Simulation summary

[optB88-vdW] alpha-Sn, substitutional Ti atom, site fraction 1/32: substitutional energy = 1.68 eV
[TM] SrCO3 (space group Ama2), (110) surface, 10.7 Å film: ionization potential (IP) = 5.59 eV
[mBEEF] HfZr2TiSi8 (space group Amm2), Ta substituting for Zr, x_Ta = 16.7%: density of electronic states g(E) within roughly 0.4 eV on either side of the Fermi level = 0.290 states/eV per atom
[DFT-PBEsol] SrInP, (100)-oriented film, ~7 Å thick, indexed on the ordered crystal's axes, outermost Sr replaced by Ba (remark: doubtful): density of electronic states g(E) within roughly 0.2 eV on either side of the Fermi level = 0.415 states/eV per atom
[DFT (r2SCAN)] (11-20) RbPdF6 surface (space group R-3m), 7.7 Å thick film: average nearest-neighbor distance ⟨dNN⟩ = 2.002 angstrom, film thickness (nucleus to nucleus) = 6.467 angstrom, shortest interatomic contact = 1.869 angstrom
[DFT-PBEsol] HfZr2Ni4Bi4 (space group Fmm2), neutral Bi-site vacancy (8-fold site), 33-atom host supercell (remark: doubtful: the moment doesn't fit the electron count, so bands are partly filled on this k-mesh): calculated largest energy gap near the Fermi level = 0.280 eV, calculated highest occupied to lowest unoccupied eigenvalue gap = 0.000 eV
[DFT (r2SCAN)] Y2Mo2O7 (space group I4_1/amd): density of electronic states g(E) within roughly 0.4 eV on either side of the Fermi level = 0.218 states/eV per atom, spin polarization around the Fermi energy = 99.95 %, largest single-site spin moment (m_max) = 1.756 μ_B
[DFT (LDA)] HfZrS2Se2 (space group P2/m), neutral Hf vacancy (next to 2 S and 4 Se), 24-atom cell, from the pure elements (remark: doubtful: it includes the strain energy of another functional's geometry): defect formation enthalpy ΔHf = 7.24 eV
[RPA@r2SCAN] Hf4TeS3H4Br4 (space group R3m): formation energy referenced to the R3m phases of HfSHBr and HfTeHBr = 2.766 meV/atom
[DFT-PBEsol] Heusler MnCo2Sn, Cu substituting for Sn, site fraction 1/8: unit-cell edge length a = 5.859 angstrom, mean dopant-site bond length (CN = 8) = 2.479 angstrom, per-atom volume change ΔV/V0 = -2.096 %
[DFT-PBEsol] Bi2In2Sb2Te9, Sn substituting for Bi in a sheet, site fraction 1/4: electron work function = 4.95 eV
[DFT (r2SCAN)] glaserite-type Rb3NaRu2O8, neutral Na interstitial, 28-atom host supercell: largest atomic shift in the host crystal = 1.443 angstrom
[vdW-DF] Ti4NbAl11 (space group P4mm), neutral Ti-site vacancy (site 4 of 4), 64-atom host supercell: density of electronic states g(E) within roughly 0.4 eV on either side of the Fermi level = 0.417 states/eV per atom
[DFT (r2SCAN)] Nb8Ge (space group Fmmm), neutral Ge on the Nb site (next to 2 Ge and 12 Nb), 36-atom host supercell: density of electronic states g(E) within roughly 0.4 eV on either side of the Fermi level = 0.900 states/eV per atom
[SG4] RhPtSi (space group F-43m), Au substituting for Pt, site fraction 1/8: density of electronic states g(E) within roughly 0.4 eV on either side of the Fermi level = 0.306 states/eV per atom
[DFT (r2SCAN)] MgVPd14 (space group P4/mmm), Cu substituting for Pd (site 1 of 5), site fraction 1/28: unit-cell edge length a = 5.492 angstrom, unit-cell parameter c = 7.837 angstrom, mean dopant-site bond length (CN = 12) = 2.754 angstrom, per-atom volume change ΔV/V0 = -0.548 %